rev-vdW-DF2 run on hydroxylated α-cristobalite SiO2(101) (single silanols, 4.9 OH/nm²), band of the C-C stretch of CH bonded to two C and Ru (mixed with the bend of CH bonded to two C and Ru; scissor of CH2 bonded to two C; the higher in wavenumber of 2 such; one mode per cell) at the reacting site after the step Ru(chd)(CO)3 → Ru(chd)(CO)2* + CO (chd = 1,3-cyclohexadiene), cell area 1.6 nm² (remark: not checked against measurements; the product may have lower forms) finished: IR intensity per cell with the field normal to the surface = 0.5 km/mol